Computed values

formula  symmetry  functional  ΔE_f [eV atom⁻¹]
CuSbSe  No. 31  DFT (r2SCAN)  -0.10
Sc6Mg2O  No. 164  DFT (r2SCAN)  -0.71